Calculated properties

amorphous SiO2 with 4.1 OH/nm², Mo(C6H6)2 adsorbed on a full inhibitor layer of acetic acid (bound by AcOH + OH* → C2H3O2* + H2O; 3.4 per nm²), less one molecule per cell,, 1.45 nm² cell / transition-state theory on r2SCAN+rVV10 (remark: not checked against measurements; a structure isn't fully relaxed; one patch of a glass that a learned potential made; the slab has a lower form; with estimated vibrations) / Arrhenius Ea for molecular desorption at 250 °C: 0.46 eV / log10(A_des / s⁻¹) for molecular desorption at 250 °C: 16.4 / log10 of the first-order rate constant for molecular desorption in s⁻¹ at 150 °C: 10.9 / log10 of the first-order rate constant for molecular desorption in s⁻¹ at 250 °C: 12.0 / log10 of the first-order rate constant for molecular desorption in s⁻¹ at 350 °C: 12.7
amorphous gallium-zinc oxide (2:1 Ga:Zn), O atom (bonded to 3 Ga; 2.91 Å from the defect) at an O vacancy holding one H (charge -1; as H on metal; the missing O was bonded to 2 Ga and 2 Zn; nearest metals Ga at 1.1 Å, Ga at 1.7 Å, Zn at 2.5 Å, Ga at 3.2 Å and Zn at 3.4 Å) / r²SCAN (remark: not checked against measurements; a learned potential made the glass; metals trap two of the electrons, and in HSE06 such forms are almost never as stable as charge +1; includes a lasting rearrangement of the glass; without the cell's charged background, about 0.2 eV higher per unit of positive charge; with the core hole its sign may differ) / initial-state O 1s core-level binding energy shift relative to the O average in the defect-free film: -0.22 eV / initial-state chemical shift of the O 1s XPS binding energy from the same atom's defect-free value: 0.41 eV
isolated neutral Nb–Ag diatomic system, lowest electronic state found, relative to the separate atoms / scalar-relativistic r2SCAN (remark: not checked against measurements) / E_int at R = 0.7 Å: 945.7 eV / E_int at R = 0.8 Å: 555.8 eV / E_int at R = 0.9 Å: 331.0 eV / E_int at R = 1 Å: 202.9 eV / E_int at R = 1.1 Å: 127.7 eV / E_int at R = 1.2 Å: 81.86 eV
a-InGaZnO4, O atom (bonded to 1 In, 2 Ga and 1 Zn; 2.70 Å from the defect) at an O vacancy holding two H (charge 0; as two H on metals; the missing O was bonded to 1 In, 1 Ga and 1 Zn; nearest metals Ga at 1.9 Å, Zn at 2.3 Å, In at 2.5 Å, Ga at 2.8 Å and Ga at 3.1 Å) / LAK on r2SCAN geometries (remark: such values missed their lab check; a learned potential made the glass; includes a lasting rearrangement of the glass) / ¹⁷O quadrupole coupling C_Q (eQV_zz/h): 3.01 MHz
beta-Si3N4, arsenic substitutional on nitrogen (As_N), charge -3, spin 1/2, on the N site with 3 Si at a mean 1.74 Å, about C1 symmetry, nucleus: Si with 3 N at 1.86 to 1.88 Å, 2.67 Å from the atom with the most spin / HSE (remark: this charge is never the stable one) / spin-up minus spin-down electron count in the atom's Voronoi cell: 0.114 electrons / local s-channel spin population (PAW-sphere projection): -0.003 electrons / integrated p spin density inside the atomic PAW sphere: 0.026 electrons / integrated d spin density inside the atomic PAW sphere: 0.019 electrons
otherwise clean Si(001)-2×1, with its top layer of Ge, reaction GeH2* → Ge* + H2(g) (elimination from an adsorbed fragment; the group's H leaves with one of its own H atoms) bridging the two atoms of one dimer (Ge and Ge), 2.36 nm² cell / RPBE//r2SCAN+rVV10 (remark: not checked against measurements; the surface rearranged as it relaxed) / forward activation energy: 0.95 eV / activation energy of the reverse reaction starting from the adsorbed products: 0.68 eV
5-layer stack of WSe2 in AbA CaC AbA BaB AcA stacking, sites lettered from the bottom, anions in capitals / LDA (remark: not checked against measurements) / interlayer spacing between layers 1 and 2 from the bottom (nearest atomic planes): 3.082 Å / interlayer spacing between layers 2 and 3 from the bottom (nearest atomic planes): 3.090 Å / interlayer spacing between layers 3 and 4 from the bottom (nearest atomic planes): 3.071 Å / interlayer spacing between layers 4 and 5 from the bottom (nearest atomic planes): 3.082 Å
initially bare Cu(111), then modified (added F: 4.6 per nm²), recoil ejection of F from the surface, kick along the outward normal to the F atom, which has 3 F-Cu bonds to the surface and is outermost, 0.66 nm² cell at 0 K, one trajectory after a recoil of 4.279 eV / r2SCAN molecular dynamics (remark: the fragment may still share charge with the slab where its flight was stopped) / height gained by the fluorine atom after 8.35 fs: 0.53 Å / height gained by the fluorine atom after 18.13 fs: 1.06 Å / height gained by the fluorine atom after 28.1 fs: 1.50 Å / height gained by the fluorine atom after 42.79 fs: 2.04 Å
F interstitial in amorphous Ga-Zn-O (Ga:Zn = 1:5), at a site where it rests at charge -1 as a fluoride ion, with F bonded to Zn at 1.98 Å, Zn at 2.08 Å, Fermi level at the conduction band minimum, against ½F2 / HSE06 (relaxed in HSE06) (remark: a learned potential made the glass; not checked against measurements; one site in one model) / energy required to form the defect in charge state -1: -3.09 eV
F⁻ formation from gaseous SnF2I by electron-induced ion-pair dissociation, leaving SnFI⁺ / CCSD(T)//ωB97X-D3(BJ) (remark: not checked against measurements) / thermodynamic energy threshold E_thr at 0 K: 8.81 eV
Sr2HfO4 (space group P42/ncm) / LDA / low-frequency dielectric constant (at 0 K): 19.6
SiI3N(C(CH3)(NCH(CH3)2))(CH(CH3)2)* → iPr-amd* + SiI3* on the Ni/Si-terminated NiSi(111) surface, iPr-amd: N,N'-diisopropylacetamidinate / optB88-vdW//rev-vdW-DF2 (remark: the same calculation in rev-vdW-DF2 missed its lab check; only an estimate, as no saddle converged; the top lies below the separated reactants or products) / apparent activation energy relative to the gas-phase reactant: -0.97 eV